{"compound": "Sn5SbAs6", "space_group": "Cm", "system": "+1% biaxial strain in the (100) plane", "method": "SCAN", "remark": "doubtful: it includes the strain energy of another functional's geometry", "strain energy per atom [meV per atom]": 4.023}
{"compound": "germanium monosulfide", "system": "atomically thin sheet", "method": "HSEsol", "calculated band gap Eg [eV]": 1.81}